Calculated properties

CuAu-I ordered In$_{0.5}$Ga$_{0.5}$As (P$\bar{4}$m2, No. 115); LDA (remark: without LO-TO splitting); top optical phonon: 245 cm-1
NbMoN$_2$ (P$\bar{6}$m2, No. 187); MACE-MPA-0 (machine-learned potential) (remark: without LO-TO splitting); top optical phonon: 566 cm-1